First-principles data

Calculations on atomic Ru adsorbed on Ru(0001) precovered with 7.9 SiF per nm² (1.02 nm² cell) with rev-vdW-DF2 (remark: the layer has a lower arrangement that the search missed; the search may have missed a lower arrangement of the layer) yield a net Bader charge on the adsorbate of -0.45 e, a work function change on adsorption of 0.17 eV and a highest harmonic wavenumber of the adsorbate of 224 cm-1.
Calculations on Br* + NH3* → HBr* + NH2* on Al-terminated Al3Ti(110) with r2SCAN+rVV10//rev-vdW-DF2 (remark: not checked against measurements) yield a reaction energy (each species adsorbed separately) of 1.11 eV.
Calculations on the Mo-terminated A15 Mo3Al(001) / 8.2 O atoms per nm² / AlMo2-terminated A15 Mo3Al(001) junction (listed in order from bottom to top, close-packed rows aligned in plane) with DFT (r2SCAN) (remark: an idealized interface; a lower structure may exist) yield a mean Bader charge of the interlayer's O atoms of -1.48 e, a shortest O-Al distance of 1.77 Å and a shortest O-Mo distance of 2.03 Å.
With hybrid DFT (HSE06), we obtain for Cr on Al's site in α-Al2O3 [R-3c] (net spin 1 μB at charge +2 and 2 μB at charge +1) a transition level above valence band (+2/+1) of 0.22 eV and a transition level below conduction band (+2/+1) of 7.90 eV.
With DFT (LDA), we obtain for perovskite BaTiO3 with 4 Ba replaced by Ca in a supercell of 8 formula units (one quasi-random cell, stress-free, space group Pmm2, pseudocubic axes a ≤ b ≤ c, single domain at 0 K and fixed strain) (remark: the same calculation in r2SCAN+rVV10 missed its lab check; the perovskite cell's tilts and polarity may come from its cation order; the cell is polar, so this may be a frozen ferroelectric's response) a permittivity between fields of ±1 MV/cm (along b) of 161, a polarization induced by 1 MV/cm (along b) of 14.15 μC/cm² and an energy density stored at 1 MV/cm (along b) of 5.54 J/cm³.
With LAK on r2SCAN geometries, we obtain for an O atom (neighbours Ga at 1.86 Å (which has 4 O), Zn at 1.93 Å (4 O), In at 2.28 Å (5 O), In at 2.63 Å (4 O); 2.73 Å from the defect) at an O vacancy (charge 0; the missing O was bonded to 2 In and 2 Zn; nearest metals In at 1.8 Å, In at 2.2 Å, Zn at 2.4 Å, Zn at 3.0 Å and Zn at 3.4 Å) in a-InGaZnO (In:Ga:Zn = 1:1:4) (remark: such values missed their lab check; a learned potential made the glass; it may ionize in a larger cell) a quadrupole coupling C_Q of ¹⁷O of 3.53 MHz and a field-gradient asymmetry η of 0.84.
Calculations on a 5-layer stack of MoS2 in AbA CaC BcB CbC BcB stacking (site letters run upward through the stack, cations lowercase and anions uppercase) with r2SCAN+rVV10 (remark: not checked against measurements) yield an interlayer binding energy (per interface) of 22.24 meV/Å², an electrostatic potential step (vacuum above minus below) of 112.3 mV and an out-of-plane 2D polarization (positive upward) of 0.994 pC/m.
Calculations on a Ga atom (bonded to 5 O; 2.76 Å from the defect) at interstitial H (charge -1; as a hydroxyl; nearest metals Ga at 2.4 Å, Ga at 2.7 Å, Ga at 2.8 Å, Ga at 2.9 Å and Ga at 3.1 Å) in amorphous Ga2O3 with DFT (r2SCAN) (remark: such values missed their lab check; a learned potential made the glass; metals trap two of the electrons, and in HSE06 such forms are almost never as stable as charge +1) yield a quadrupole coupling C_Q of ⁷¹Ga of 16.2 MHz and a field-gradient asymmetry η of 0.39.
Calculations on HfIrGe [Pnma, orthorhombic] (r2SCAN-relaxed structure, b < a < c) with LAK yield a ballistic conductance per area (across the (001) plane) of 0.426 ×10¹⁵ S/m², a ballistic conductance per area (across the (100) plane) of 0.352 ×10¹⁵ S/m², a ballistic conductance per area (across the (010) plane) of 0.378 ×10¹⁵ S/m², a ballistic conductance per area (across the (110) plane) of 0.362 ×10¹⁵ S/m², a ballistic conductance per area (across the (101) plane) of 0.400 ×10¹⁵ S/m² and a ballistic conductance per area (across the (011) plane) of 0.403 ×10¹⁵ S/m².
Calculations on a free-standing (100) film of 5 cation layers cut from body-centred tetragonal (P42/mnm) ZnO (hkl relative to a 5.5 Å × 5.5 Å × 3.3 Å cell, unpassivated) with r2SCAN+rVV10 (remark: this method missed its lab check) yield a change from the bulk in the spacing between cation layers 1 and 2 (counted from the surface, mean of both faces) of -4.5 % and a change from the bulk in the spacing between cation layers 2 and 3 (counted from the surface, mean of both faces) of -1.1 %.
With ωB97M-V/SMD//B3LYP-D4, we obtain for Si-N bond scission by aqueous NH3 in SiF3-NHSiH3 (a model cluster for Si3N4) (plus 3 explicit H2O, etchant conc. 1 M, proceeding associatively) (remark: this method missed its lab check) a Gibbs energy of the reactant complex relative to the separated reactants (25 °C) of 46.6 kJ/mol, a Gibbs energy of the first intermediate relative to the separated reactants (adduct, 25 °C) of -35.2 kJ/mol, a Gibbs energy of the second transition state relative to the separated reactants (H transfer, 25 °C) of 2.2 kJ/mol, a Gibbs energy of the second intermediate relative to the separated reactants (adduct, 25 °C) of -16.0 kJ/mol, a Gibbs energy of the third transition state relative to the separated reactants (Si-N forms, 25 °C) of 13.7 kJ/mol and a Gibbs energy of the third intermediate relative to the separated reactants (adduct, 25 °C) of -38.8 kJ/mol.
Calculations on the Ge-H cleavage reaction between the HF2⁻ anion and SiGe in aqueous media (cluster model: Ge(SiH3)2(OH)-H) (3 additional explicit water molecules, 1 M etchant, direct pathway without adduct formation) with ωB97M-V/SMD//B3LYP-D4 (remark: this method missed its lab check) yield a Gibbs energy of the reactant complex relative to the separated reactants (25 °C) of 20.3 kJ/mol, a Gibbs energy of the transition state relative to the separated reactants (Ge-F forms, Ge-H breaks and H transfer, 25 °C) of 109.3 kJ/mol and a Gibbs energy of the product complex relative to the separated reactants (25 °C) of -8.8 kJ/mol.
Calculations on the gas-phase dissociative electron attachment e⁻ + Nb(NEt2)3 → Nb(NEt2)2⁻ + NEt2 with r2SCAN-D4//ωB97X-D3(BJ) (remark: not checked against measurements) yield a thermochemical threshold energy at 0 K of 2.90 eV.
Calculations on Pd5Bi2 [C2/m, monoclinic] (r2SCAN-optimized geometry with lattice parameters b < c < a) with PBEsol + Boltzmann transport with a constant mean free path (remark: not checked against measurements) yield a transverse orbital magnetoresistance Δρ/ρ (averaged over three axes, with field times mean free path at 100 T nm) of 4.0 %, a transverse orbital magnetoresistance Δρ/ρ (averaged over three axes, with field times mean free path at 1000 T nm) of 76 %, a longitudinal orbital magnetoresistance Δρ/ρ (averaged over three axes, with field times mean free path at 100 T nm) of 2.3 % and a longitudinal orbital magnetoresistance Δρ/ρ (averaged over three axes, with field times mean free path at 1000 T nm) of 33 %.
With DFT (PBEsol), we obtain for randomly distributed Al vacancies in Ru2Al3 [I4/mmm, tetragonal] (concentration 20% on the aluminum sublattice, 12.0 per 100 sites overall) (remark: the lattice partly rebuilt itself on relaxing; a cell changed shape, which a film might not allow; not fully relaxed) a density of states at the Fermi level of 0.55 states/(eV atom).
Calculations on the reaction GaCl3(g) + H* → GaCl2* + HCl(g) (exchange with a surface group; the two bonds swap partners) at a surface Si atom on H-covered Si(111) (1.15 nm² cell) with ωB97M-V//r2SCAN+rVV10 (remark: not checked against measurements) yield an activation barrier (from the adsorbed state) of 1.58 eV, a transition-state energy (relative to the separated reactants) of 1.04 eV, a reverse barrier (from the adsorbed products) of 1.11 eV and an overall barrier (largest rise from any state to a later one, desorption included) of 1.58 eV.
Calculations on the gas-phase reaction Si(CH3)3(OCH3) + cyclo[NHSiH2NHSiH2] → Si(CH3)3(NHSiH2NHSiH2OCH3) (second reactant: a molecular model of a silazane ring of two Si; surface modeled: silicon nitride) with ωB97X-D3(BJ) (remark: a structure keeps a stray imaginary mode) yield an activation entropy at 298 K and 1 bar (from separated reactants, singlet path) of -220.2 J/(mol K) and a zero-point contribution to the activation enthalpy (from separated reactants, singlet path) of 16.0 kJ/mol.
With r2SCAN + Landauer transport, we obtain for Mo_Al substitution at the (101)[010] STGB in θ-CuAl2 (number of solute atoms per unit GB area = 4.34 nm⁻²) (remark: this method missed its lab check on pure metals' clean boundaries; a lower structure of the clean boundary exists; the solute changed the boundary's structure; may not be converged) a specific resistance added to the clean boundary's of 1.17 fΩ m², a specific resistance of 1.84 fΩ m², a mean electron reflection probability of 64.2 % and a Landauer conductance per area of 0.3495 ×10¹⁵ S/m².
With r2SCAN+rVV10, we obtain for wurtzite AlN with Ca on 8.33% of the cation sites and Zr on 8.33% of the cation sites ((0001) film at +2% biaxial strain, one quasi-random Al40Ca4Zr4N48 cell) a volume per cation site of 22.98 Å³, a c/a ratio of 1.517, a mean internal parameter u of 0.3942 and a mean in-plane stress (positive if tensile) of 6.9 GPa.
Calculations on the reaction [C5H14NSi]* + HfCl4 → Cl* + [C5H14NSi]HfCl3* at a full inhibitor layer of (dimethylamino)trimethylsilane (bound by SiMe3(NMe2) → SiC5H14N* + ½ H2; 2.0 per nm²) on bare Co(0001) surface (1.47 nm² periodic slab model) with r2SCAN+rVV10 yield a Bader charge of the reacting Co atom at the transition state of 0.09 e, a Bader charge of the reacting N atom at the transition state of -1.46 e, a Bader charge of the reacting Hf atom at the transition state of 2.16 e and a Bader charge of the reacting Cl atom at the transition state of -0.65 e.
With DFT (PBEsol), we obtain for Sr2TiO4 (Ruddlesden-Popper) ((001)-oriented film, in-plane lattice constants fixed to those of LaNiO3, space group I4/mmm) (remark: not checked against measurements) a strain energy relative to the stress-free cell of 67.9 meV per formula unit, a mean in-plane stress (positive if tensile) of -6.1 GPa and an imposed biaxial strain (positive if tensile) of -1.97 %.
Calculations on interstitial As in CaF2 [Fm-3m] (in the growth that favours it most, with chemical potentials relative to the elements of 0 eV for As) with r2SCAN with HSE06 band edges (remark: a lower state may be missing; not checked against measurements) yield a formation energy with Fermi level at valence band top (charge +2) of -3.50 eV, a formation energy with Fermi level at valence band top (charge +1) of 1.22 eV, a formation energy with Fermi level at valence band top (charge 0) of 7.24 eV, a formation energy with Fermi level at valence band top (charge -1) of 13.30 eV, a formation energy with Fermi level at valence band top (charge -3) of 27.52 eV and a formation energy with Fermi level in mid gap of 5.94 eV.
With B2GP-PLYP-D3(BJ)//ωB97X-D3(BJ), we obtain for the removal of one sulfur atom from an isolated RuS2 molecule to leave RuS (remark: not checked against measurements; a ground state's spin is unsure) a bond dissociation energy at 0 K of 3.95 eV.
Calculations on the removal of one surface atom as Ta(g) on bare cubic TaN(100) (in-plane supercell area: 0.77 nm2) with r2SCAN+rVV10 (remark: not checked against measurements; an upper bound) yield a removal energy (at the easiest site found, with any ligands taken from the surface) of 9.05 eV.
With r2SCAN ΔSCF on r2SCAN+rVV10 geometries, we obtain for an O atom (bonded to C, and to Ti of the surface; O-C 1.23 Å, O-surface Ti 2.13 Å) of intact adsorbed tricarbonyl(1,3-cyclohexadiene)ruthenium on clean TiN(100) surface (surface coverage 0.86 nm⁻²) (remark: not checked against measurements) a core-level O 1s binding-energy shift (relative to O bonded to C in gaseous Ru(chd)(CO)3, after adding the adsorbate-free surface's work function) of -4.51 eV, an initial-state part of the O 1s shift (relative to O bonded to C in gaseous Ru(chd)(CO)3, after adding the adsorbate-free surface's work function) of -1.94 eV and a final-state (screening) part of the O 1s shift (relative to O bonded to C in gaseous Ru(chd)(CO)3, after adding the adsorbate-free surface's work function) of -2.57 eV.
Calculations on a Ga atom (bonded to 4 O at 1.80 to 1.88 Å) (the higher in coupling of 2 such) in a-InGaO (In:Ga = 1:5) (sample 1, generated by quenching, no defect introduced) with HSE06 on r2SCAN geometries (remark: such values missed their lab check; a learned potential made the glass) yield a quadrupole coupling C_Q of ⁷¹Ga of -16.7 MHz.
Calculations on Si substituting for Co at the asymmetric 61.9° grain boundary (1 -5 5)/(-7 -1 1) (Σ17) in fluorite CoSi2 (lowest-energy candidate structure, antisites per unit area: 3.96 nm⁻²) with RPBE (remark: not checked against measurements) yield a segregation energy from a substitutional site in bulk CoSi2 (negative if bound) (mean per antisite atom) of -0.41 eV.
With ωB97M-V//r2SCAN+rVV10, we obtain for 2,2,6,6-tetramethyl-3,5-heptanedione (enol) adsorbed on amorphous SiO2 with 4.1 Si-CH3 per nm² (coverage 0.34 × 10¹⁴ cm⁻², molecular state) (remark: not checked against measurements; one small patch, and a learned potential made the glass; at best metastable, as a reacted form is lower in r2SCAN+rVV10) an adsorption energy (negative if bound) of -0.82 eV.
With LAK on r2SCAN geometries, we obtain for an H atom (neighbours Zn at 1.80 Å (which has 5 O), In at 1.90 Å (4 O); nearest O at 2.68 and 2.69 Å) at an O vacancy holding one H (charge +1; as H on metal; the missing O was bonded to 2 In and 2 Zn; nearest metals Zn at 1.8 Å, In at 2.1 Å, In at 2.5 Å, Zn at 2.6 Å and In at 3.1 Å) in a-InGaZnO (In:Ga:Zn = 3:1:2) (remark: such values missed their lab check, which had only other elements; a learned potential made the glass) a quadrupole coupling C_Q of ²H of 0.063 MHz and a field-gradient asymmetry η of 0.09.
With HSE06 ΔSCF on r2SCAN geometries, we obtain for an O atom (of a hydroxyl; neighbours Zn at 1.96 Å (which has 4 O), Zn at 1.96 Å (5 O); H at 0.974 Å; 0.97 Å from the defect) at interstitial H (charge -1; as a hydroxyl; nearest metals Zn at 2.4 Å, Zn at 2.4 Å, Zn at 2.6 Å, Zn at 2.7 Å and In at 2.7 Å) in a-InGaZnO (In:Ga:Zn = 1:3:6) (remark: a learned potential made the glass; it may ionize in a larger cell; metals trap two of the electrons, and in HSE06 such forms are almost never as stable as charge +1; without the cell's charged background, about 0.2 eV higher per unit of positive charge) a core-level O 1s binding-energy shift (relative to its element's mean in the defect-free film) of 0.73 eV.
Calculations on an In atom (neighbours O at 2.07, 2.11, 2.12, 2.16 and 2.19 Å; nearest metal Zn at 2.97 Å; 4.34 Å from the defect) at an O vacancy (charge +1; the missing O was bonded to 1 In, 1 Ga and 2 Zn; nearest metals Ga at 1.6 Å, In at 2.1 Å, Zn at 2.5 Å, Zn at 2.5 Å and Zn at 3.7 Å) in a-InGaZnO4 cooled at a rate of 3 × 10¹² K/s with HSE06 on r2SCAN geometries (remark: not checked against measurements; a learned potential made the glass; this method's Ga and In couplings were 30 to 70% too small in two measured radicals; the isotropic part lacks core polarization; this form is never the stable one in HSE06) yield an isotropic ¹¹⁵In hyperfine coupling of 92.0 MHz, a principal ¹¹⁵In hyperfine value (smallest in size) of 89.0 MHz, a principal ¹¹⁵In hyperfine value (middle in size) of 89.0 MHz and a principal ¹¹⁵In hyperfine value (largest in size) of 98.0 MHz.
Calculations on the reaction Rh(acac)(cod)* → Rh(acac)* + cod* on Rh(111) precovered with 3.8 NH per nm² (1.57 nm² cell, acac: acetylacetonate, cod: 1,5-cyclooctadiene) with r2SCAN+rVV10//rev-vdW-DF2 (remark: the same calculation in rev-vdW-DF2 missed its lab check on clean surfaces' barriers; DFT didn't follow the whole path; the slab's lower magnetic state isn't used) yield an activation barrier from the adsorbed reactant of 2.32 eV and an energy of the transition state relative to the gas-phase reactant of -0.27 eV.